HSE06 run on A-type La2O3, Ge–H complex (Ge_La–H_i), charge +1, spin 1/2, about Cs symmetry, nucleus: La with 7 O at 2.34 to 2.66 Å, 3.45 Å from the atom with the most spin (remark: this charge is never the stable one; the isotropic part lacks core polarization) finished: A_iso(¹³⁹La) = 14.9 MHz, lanthanum-139 axial hyperfine parameter b (with A∥ = a + 2b) = 0.51 MHz
PBEsol on HSE06 geometries run on corundum (Al2O3), Ca–La complex (CaAl–LaAl), charge 0, spin 1/2, about C1 symmetry, nucleus: La with 10 O at 2.14 to 2.99 Å, part of the defect, 4.09 Å from the atom with the most spin (remark: the isotropic part lacks core polarization) finished: A_iso(¹³⁹La) = 3.30 MHz, lanthanum-139 axial hyperfine parameter b (with A∥ = a + 2b) = 72.3 MHz